Task: estimate the LAK on r2SCAN geometries result for an H atom (of a hydroxyl; nearest O at 0.973 and 1.96 Å; its O has Zn at 2.05 Å (which has 3 O), In at 2.14 Å (5 O)) at interstitial H (charge -1; as a hydroxyl; nearest metals Zn at 2.6 Å, In at 2.8 Å, Ga at 2.9 Å, Ga at 2.9 Å and In at 3.1 Å) in reduced-density amorphous InGaZnO₄ (ρ = 5.53 g cm⁻³) (remark: such values missed their lab check, which had only other elements; a learned potential made the glass; it may ionize in a larger cell; metals trap two of the electrons, and in HSE06 such forms are almost never as stable as charge +1).
Answer: quadrupole coupling C_Q of ²H 0.269 MHz and field-gradient asymmetry η 0.03